Formula, System, Method, Remark, Height-matched single-line IR intensity gained per simulation cell [km/mol]
pristine Si(001)(2×1), "gain peak (mostly the Si-H stretch of SiH bonded to Ge and two Si) in the infrared difference spectrum (after less before, reacting groups only, field normal to the surface, 20 cm-1 line width) of the step SiH3CH3(g) → SiH2CH3* + H* (at the two atoms of one dimer (bare Si and bare Ge)), slab model with a cell area of 2.4 nm²", r2SCAN+rVV10, "not checked against measurements; this method's intensities are noisy on Si and Ge, and weak ones by twofold or more; the product may have lower forms", 9.9